{"compound": "Ba3BiN2", "space_group": "Cmcm", "method": "r²SCAN+rVV10", "a-axis electron effective mass [m₀]": 0.29, "electron effective mass me* along the b direction [m₀]": 0.88, "effective mass of electrons along the crystallographic c axis [m₀]": 1.2}